{"compound": "TiSe₂", "system": "two-dimensional crystal", "method": "PET-OMat-S (machine-learned potential)", "mean 2D Young's modulus [N/m]": 55.96}
{"compound": "ordered Ga₀.₅Al₀.₅P₀.₂₅As₀.₇₅", "space_group": "Cm", "system": "uniaxial strain ε = +1% along [100]", "method": "PBE", "theoretical energy gap [eV]": 1.06}
{"compound": "ordered Sn₀.₇₅Si₀.₂₅", "space_group": "P3m1", "system": "uniaxial strain ε = -2.25% along [0001]", "method": "SCAN", "D(E) averaged from about 0.2 eV below to about 0.2 eV above E_F [states/eV per atom]": 0.064}
{"compound": "SnPBr", "space_group": "P3m1", "system": "at 1 GPa", "method": "rVV10", "remark": "without LO-TO splitting", "top zone-centre optical mode [cm^-1]": 294}
{"compound": "ordered GaTe₀.₂₅Se₀.₇₅", "space_group": "P3m1", "method": "PBE+D3(BJ)", "lattice constant a [Å]": 3.857, "lattice parameter c [Å]": 15.99, "crystallographic density D_x [g cm⁻³]": 5.188, "⟨d_NN⟩ [Å]": 2.486, "shortest Ga–X distance (X in the first shell) [Å]": 2.436, "distance from Ga to its farthest first-shell neighbor [Å]": 2.619}
{"compound": "Hg₂SO₄", "space_group": "P2/c", "system": "-3% biaxial (001) strain at constant perpendicular cell length", "method": "r2SCAN+D3(BJ)", "hole conductivity effective mass (directional harmonic mean) [m₀]": 0.508, "strain energy [meV/atom]": 13.33, "avg. in-plane stress (+ = tension) [GPa]": -3.994}
{"compound": "ordered Zr₀.₅Ti₀.₅O₂", "space_group": "I4̄m2", "system": "biaxially strained by +2% in the (001) plane", "method": "PBEsol", "strain energy [meV/atom]": 8.104, "avg. in-plane stress (+ = tension) [GPa]": 5.259}
{"compound": "Be₃CS", "space_group": "P3m1", "method": "PBE+D3(BJ)", "compression modulus [GPa]": 64}
{"compound": "FeCoSi₄", "space_group": "R3̄m", "system": "uniaxial strain ε = -1.2% along [11̄00]", "method": "PET-OMat-S (machine-learned potential)", "strain energy [meV/atom]": 0.916, "uniaxial stress σ (positive in tension) [GPa]": -2.052}
{"compound": "ordered Ga₀.₈₇₅Al₀.₁₂₅As", "space_group": "Cm", "system": "biaxially strained by +2% in the (100) plane", "method": "PBE", "V/N [Å³/atom]": 24.7}
{"compound": "WMoS4", "space_group": "R3m", "system": "+0.75% uniaxial strain along [1-100]", "method": "GFN1-xTB (tight binding)", "remark": "doubtful: it relaxed to a cell whose proportions differ from the given one's by over 8%", "V/N [Å³/atom]": 17.2}
{"compound": "ordered In₀.₂₅Ga₀.₇₅P", "space_group": "Amm2", "method": "PET-OMat-S (machine-learned potential)", "formation energy per atom [eV atom⁻¹]": -0.35}
{"compound": "ordered SrZr₀.₅Ti₀.₅O₃", "space_group": "I4/m", "system": "biaxially strained by +3% in the (110) plane", "method": "PBE", "theoretical smallest valence-to-conduction band gap at the same k-point [eV]": 2.603}
{"compound": "ordered WS₁.₅Se₀.₅", "space_group": "P3m1", "system": "at 1.5 GPa", "method": "PBE+D3(BJ)", "volume strain ε_V [%]": -2.514}
{"compound": "CrMnCl₆", "space_group": "R3", "method": "LDA", "theoretical energy gap [eV]": 0.00}
{"compound": "WAl₂", "space_group": "Fm3̄m", "system": "in the unit cell of TaAl₂", "method": "r2SCAN", "remark": "doubtful", "D(E) averaged from about 0.2 eV below to about 0.2 eV above E_F [states/eV per atom]": 1.055}
{"compound": "Se₃Cl₂", "space_group": "P2₁/c", "method": "PBE+D3(BJ)", "remark": "doubtful", "electron effective mass m* [m₀]": 0.95}
{"compound": "Pb₂TiSnO₆", "space_group": "P4/mmm", "method": "r2SCAN", "remark": "doubtful: it includes the strain energy of another functional's geometry", "formation energy per atom [eV atom⁻¹]": -2.11}
{"compound": "CoFe", "space_group": "Pm3̄m", "experimental value": "saturation moment per atom 2.5 μB (ordered CsCl type, 298 K, atomically ordered, approximate value)", "method": "r2SCAN", "magnetic moment per atom [μB per atom]": 2.42}
{"compound": "ordered In₀.₇₅Al₀.₂₅Sb", "space_group": "Pmmm", "method": "LDA", "V/N [Å³/atom]": 25.8}
{"compound": "Sc₃BSn", "space_group": "Pm3̄m", "method": "LDA", "lowest ω_opt(Γ) (< 0 if imaginary) [cm^-1]": 129.6}
{"compound": "Co4SiGe3", "space_group": "Pm", "method": "PET-OMat-S (machine-learned potential)", "remark": "without LO-TO splitting", "top zone-centre optical mode [cm^-1]": 372}
{"compound": "SnGe2N4", "space_group": "Pm", "method": "PBE", "theoretical smallest valence-to-conduction band gap at the same k-point [eV]": 0.858}
{"compound": "CoSi", "space_group": "Fm3̄m", "method": "PBEsol", "V/N [Å³/atom]": 12.2}